Crystal & Space group & System & Theory & ΔV/V [%] \\
\hline
tetragonal In3Al2B2N7 & I4mm, tetragonal & pressurized to 3 GPa & r²SCAN & -2.312 \\